Calculated properties

r2SCAN run on N vacancy with added H and F near the interface of Si3N4 on the polar faces of GaN, in the GaN, 1.4 Å away from interface 1 with Si3N4, gallium face (0001) (remark: one site in one model; not checked against measurements) finished: binding energy of H and F relative to the free atoms (positive = bound), charge +3 in initial and final configurations = 9.81 eV, binding energy of H and F relative to the free atoms (positive = bound), charge +2 in initial and final configurations = 8.01 eV, binding energy of H and F relative to the free atoms (positive = bound), charge +1 in initial and final configurations = 6.72 eV, binding energy (positive if bound) relative to a free H atom and a free F atom (Fermi level at the VBM of GaN) = 9.61 eV, binding energy (positive if bound) relative to a free H atom and a free F atom (Fermi level at mid-gap of GaN) = 7.24 eV, binding energy (positive if bound) relative to a free H atom and a free F atom (Fermi level at the CBM of GaN) = 6.72 eV
harmonic transition-state theory on r2SCAN+rVV10//rev-vdW-DF2 run on the reaction SiH2I2* → SiH2I* + I* on Si-terminated Mo3Si(110) precovered with 5.9 I per nm², 1.35 nm² cell (remark: the same calculation in rev-vdW-DF2 missed its lab check on clean surfaces' barriers; only an estimate, as no saddle converged) finished: log10 of the forward rate constant in s⁻¹ at 200 °C = -8.3, log10 of the forward rate constant in s⁻¹ at 300 °C = -4.8, log10 of the forward rate constant in s⁻¹ at 400 °C = -2.3, lg(k_rev/s⁻¹) at 300 °C, site-normalised, unit coverages = 8.3
r2SCAN run on non-crystalline Ga-Zn oxide of metal composition Ga:Zn = 2:1, O atom (bonded to 2 Ga and 1 Zn; 3.05 Å from the defect) at an O vacancy (charge 0; the missing O was bonded to 2 Ga and 1 Zn; nearest metals Ga at 1.5 Å, Ga at 1.6 Å, Zn at 1.6 Å, Zn at 3.7 Å and Ga at 3.8 Å) (remark: such values missed their lab check; a learned potential made the glass) finished: nuclear quadrupole coupling constant C_Q of ¹⁷O = -4.27 MHz, asymmetry parameter of the nuclear quadrupole interaction = 0.86
r2SCAN run on non-crystalline In-Zn oxide of metal composition In:Zn = 5:1, O atom (neighbours Zn at 1.86 Å (which has 4 O), In at 2.03 Å (5 O), In at 2.12 Å (5 O); 2.11 Å from the defect) at an O vacancy (charge +2; the missing O was bonded to 3 In; nearest metals In at 2.1 Å, In at 2.1 Å, In at 2.7 Å, Zn at 3.0 Å and In at 3.8 Å) (remark: such values missed their lab check; a learned potential made the glass) finished: nuclear quadrupole coupling constant C_Q of ¹⁷O = 3.10 MHz, asymmetry parameter of the nuclear quadrupole interaction = 0.38
r2SCAN run on Co substituting for Si at the Σ9 (221)[1-10] symmetric tilt grain boundary in fluorite CoSi2, 2.36 solute atoms per nm² (remark: a lower, rearranged form isn't counted; the functionals differ on the solute's moment) finished: Co impurity moment = 0.53 μB
harmonic transition-state theory on optB88-vdW//rev-vdW-DF2 run on the reaction SiH3N(C(CH3)(NCH3))(CH3)* → Me-amd* + SiH3* on Ni/Si-terminated NiSi(010) (axes b < a < c), Me-amd: N,N'-dimethylacetamidinate (remark: the same calculation in rev-vdW-DF2 missed its lab check on barriers; it probably has a faster way to split) finished: log10 of the forward rate constant in s⁻¹ at 200 °C = 8.4, log10 of the forward rate constant in s⁻¹ at 300 °C = 9.1, log10 of the forward rate constant in s⁻¹ at 400 °C = 9.7, common logarithm of the reaction probability per molecule striking the surface from the gas at 300 °C = 0.0
harmonic transition-state theory on r2SCAN+rVV10//rev-vdW-DF2 run on hydrogen loss from adsorbed SiH3 (SiH3* → SiH2* + H*) on the Si/Ti-terminated C54-TiSi2(131) slab with bulk axes a < b < c (remark: the same calculation in rev-vdW-DF2 missed its lab check on barriers) finished: log10 of the forward rate constant in s⁻¹ at 200 °C = 9.7, log10 of the forward rate constant in s⁻¹ at 300 °C = 10.3, log10 of the forward rate constant in s⁻¹ at 400 °C = 10.8, lg(k_rev/s⁻¹) at 300 °C, site-normalised, unit coverages = 9.4
HSE06 run on monoclinic HfO2 (P21/c), S on O's site next to Si on Hf's site, charge +1, spin 1/2, on the O site with 4 Hf at a mean 2.20 Å, about C1 symmetry, nucleus: O with 3 Hf at 2.04 to 2.18 Å, 2.74 Å from the atom with the most spin (remark: this charge is never the stable one) finished: principal component of A(¹⁷O) with the smallest absolute value = -3.11 MHz, intermediate-magnitude principal value of the ¹⁷O hyperfine tensor = -3.28 MHz, oxygen-17 hyperfine interaction tensor eigenvalue farthest from zero = -8.69 MHz, core-polarization contribution to the ¹⁷O isotropic hyperfine coupling constant = 1.28 MHz